Simulation summary

| Compound | Symmetry | Case | Functional | Remark | Result |
|---|---|---|---|---|---|
| Ba-substituted polar orthorhombic ZrO₂ with Ba on 3.12% of cation sites and 1.56% of the O sites vacant to compensate it | - | (001) film, +2% biaxial strain, one Zr₃₁BaO₆₃ SQS | r²SCAN+rVV10 | - | crystallographic density 5.857 g cm⁻³; effective polar phonon frequency 278 cm-1 |
| the gas-phase ion-pair formation e⁻ + MeCN → CN⁻ + CH3⁺ + e⁻ | - | parent molecule: acetonitrile | PBE0-D3(BJ)//ωB97X-D3(BJ) | not checked against measurements | 0 K thermochemical threshold energy 11.51 eV |
| strontium aluminum silicide SrAl₂Si₂ | P-3m1 | structure optimized with r2SCAN | DFT (r2SCAN) | - | ballistic conductance per unit area across the (0001) plane 0.0328 ×10¹⁵ S/m²; ballistic conductance per unit area across the (10-10) plane 0.0602 ×10¹⁵ S/m²; ballistic conductance per unit area across the (11-20) plane 0.0609 ×10¹⁵ S/m²; ballistic conductance per unit area across the (10-11) plane 0.0565 ×10¹⁵ S/m² |
| rutile TiO₂/SiO₂ (110) superlattice | - | 2 and 2 cation planes in turn, stress-free, space group Pma2 | DFT-PBEsol | not checked against measurements | lowest non-acoustic phonon frequency at the gamma point (48-atom cell, LO-TO splitting omitted) 56 cm-1; max. optical phonon freq. at Γ (48-atom cell, no NAC) 899 cm-1 |
| clean (100)-oriented TiN surface | - | reaction [C2H2N3]* + Ru(EtCp)2 → EtCp* + [C2H2N3]Ru(EtCp)* (Ru(EtCp)2 = bis(ethylcyclopentadienyl)ruthenium) at a full inhibitor layer of 1,2,4-triazole (bound by triazole → C2H2N3* + ½ H2; 5.6 per nm²), slab cell with a surface area of 1.78 nm² | optB88-vdW//r²SCAN+rVV10 | not checked against measurements; from a constrained structure, not a true saddle | transition-state energy referenced to the reactants at infinite separation 7.87 eV; E_TS − E_IS, with the adsorbed state as initial state (IS) 9.07 eV |
| single Rh adatom at an A-type step on Rh(111) with 50% Mg in the edge row, at every other site | - | - | r²SCAN+rVV10 | this method missed its lab check on metal adatoms; the adatom is metastable, as it's lower once it enters or rearranges the surface; the slab's magnetism may be an artefact; the added element's arrangement is assumed | adsorption energy at the base of the step, with respect to an isolated atom (negative means binding) -5.352 eV |
| gas-phase reaction TeCl(NH₂)⁻ → TeCl⁻ + NH₂ | - | - | ωB97M-V//ωB97X-D3(BJ) | not checked against measurements | energy change on dissociation at 0 K 1.52 eV |
| amorphous Ga-Zn oxide (Ga:Zn = 1:1) | - | metal with a share of the trapped electrons at an O vacancy (charge 0) | LAK on r²SCAN geometries | such values missed their lab check; a learned potential made the glass | mean absolute ⁶⁷Zn quadrupolar coupling constant C_Q over 5 sites where that atom is Zn 19.2 MHz; ⁶⁷Zn NMR quadrupolar coupling magnitude abs(C_Q), lowest of 5 Zn sites 16.1 MHz; unsigned ⁶⁷Zn QCC (C_Q), max. over 5 Zn sites 20.8 MHz; ⁶⁷Zn C_Q magnitude std. dev. (1σ, 5 Zn sites) 1.9 MHz; magnitude of the ⁷¹Ga quadrupole coupling constant C_Q, averaged over 10 sites where the metal is Ga 22.5 MHz; smallest absolute ⁷¹Ga NQCC (C_Q) across 10 sites where that atom is Ga 11.3 MHz |
| AlN(10-10) (clean surface) | - | C atom (in CH3; bonded to 3 H, and to Al of the surface) of reacted AlMe3 (split into C2H6Al (on Al and N) and CH3 (on Al)), 1.08 nm⁻² coverage | PBEsol ΔSCF on r²SCAN+rVV10 geometries | its lab check passed, but had no case like this; other products may be lower | C 1s XPS binding energy referred to the vacuum level of the surface before adsorption and calibrated to a single measured peak 287.89 eV |
| Al(CH₃)Cl₂* fragmentation step giving AlCl₂* + CH₃* on a CoAl(110) slab with an Al/Co mixed termination | - | - | r²SCAN+rVV10//rev-vdW-DF2 | the same calculation in rev-vdW-DF2 missed its lab check; the slab's lower magnetic state isn't used | forward barrier E_a,fwd, referenced to the adsorbed reactant 0.30 eV; TS energy vs. gas-phase reactant -1.59 eV |
| bare amorphous InGaZnO4 | - | etch step CHF3(g) → CHF2 (on 1 O) + F (on 1 Ga) (CHF3 breaking its C-F bond), 1.16 nm² cell | transition-state theory on RPBE//r²SCAN+rVV10 | not checked against measurements; a lower path may exist; one patch of a glass that a learned potential made | log10 r (r in s⁻¹ per free site) from the gas phase at 1 Torr, 25 °C -29.7; log10 r (r in s⁻¹ per free site) from the gas phase at 1 Torr, 250 °C -15.9; log10 r (r in s⁻¹ per free site) from the gas phase at 1 Torr, 600 °C -8.3 |
| gas-phase dissociative ionization e⁻ + SnMe2(CF3) → SnMe2⁺ + CF3 + 2 e⁻ | - | - | PBE0-D3(BJ)//ωB97X-D3(BJ) | not checked against measurements | 0 K thermochemical threshold energy 9.23 eV |
| amorphous SiO₂ surface with OH at an areal density of 4.1 nm⁻² | - | C atom (in a molecule with no bond to the surface; bonded to 3 H and C) of intact adsorbed Si(nPr)(OMe)3, 0.69 nm⁻² coverage | r²SCAN on r²SCAN+rVV10 geometries | one small patch, and a learned potential made the glass; the surface is metastable, as it has a lower form | ground-state QTAIM charge of C 0.01 e; final-state Bader charge of C, including the core-hole charge -1.13 e; extra electrons in the adsorbate's Bader volumes with the core hole relative to the ground state (overestimate of charge transfer) 0.06 |
| Zr₅Sb₃S | P6₃/mcm | structure optimized with r2SCAN | r²SCAN + SOC + Boltzmann transport with a constant relaxation time | the same calculation in r2SCAN missed its lab check on Hall coefficients for a constant mean free path; a component's sign depends on the scattering that is assumed; so anisotropic that a polycrystal's value can lie far from the mean | low-field Hall coefficient R_0 for H ∥ a at T = 295 K 0.055 ×10⁻¹⁰ m³/C; normal Hall coefficient at 295 K in a weak magnetic field parallel to c (negative for n-type conduction) 4.29 ×10⁻¹⁰ m³/C; direction-averaged ordinary low-field Hall coefficient R_H at 295 K (negative for electrons) 1.47 ×10⁻¹⁰ m³/C |
| N adatom on a bare InP(110) slab | - | adsorbate density 0.68 nm^-2 | RPBE-D3//r²SCAN+rVV10 | the same calculation in r2SCAN+rVV10 missed its lab check; a bond of the surface opens | adsorption energy E_ads (negative = exothermic) -3.31 eV; adsorption energy using one-half the total energy of free N₂ as the zero 1.75 eV |
| SiCl₂(a) → SiCl(a) + Cl(a) on the Mo(110) surface with a preadsorbed silicon density of 14.3 atoms/nm² | - | lateral cell area: 1.12 nm² | harmonic transition-state theory on RPBE//rev-vdW-DF2 | the surface itself rearranges; the layer rearranges into a higher form than its reference, and a lower one may exist | log10 of the forward rate constant in s⁻¹ at 200 °C 8.0; log10 of the forward rate constant in s⁻¹ at 300 °C 8.9; log10 of the forward rate constant in s⁻¹ at 400 °C 9.4 |